Crystal & Space group & System & Theory & Remark & Result \\
\hline
cubic yttrium oxide & Ia$\bar{3}$ & nitrogen replacing oxygen complexed with a hydrogen interstitial (N$_{\mathrm{O}}$–H$_{\mathrm{i}}$), charge +1, spin 1/2, about C1 symmetry & PBEsol on HSE06 geometries & this charge is never the stable one & net spin magnetization summed over all H sites 0.04 electrons; net spin magnetization summed over all N sites 0.58 electrons; net spin magnetization summed over all O sites 0.36 electrons; net spin magnetization summed over all Y sites 0.02 electrons \\
m-hafnium oxide & - & tantalum replacing hafnium complexed with a hydrogen interstitial (Ta$_{\mathrm{Hf}}$–H$_{\mathrm{i}}$), charge -1, spin 1/2, about C1 symmetry & HSE06 & - & net spin magnetization summed over all H sites 0.00 electrons; net spin magnetization summed over all Hf sites 0.06 electrons; net spin magnetization summed over all O sites 0.23 electrons; net spin magnetization summed over all Ta sites 0.71 electrons \\
zinc-blende indium phosphide & - & oxygen replacing phosphorus complexed with a hydrogen interstitial (O$_{\mathrm{P}}$–H$_{\mathrm{i}}$), charge +1, spin 1/2, about C3v symmetry & HSE06 & this charge is never the stable one & net spin magnetization summed over all H sites 0.26 electrons; net spin magnetization summed over all In sites 0.38 electrons; net spin magnetization summed over all O sites 0.06 electrons; net spin magnetization summed over all P sites 0.31 electrons \\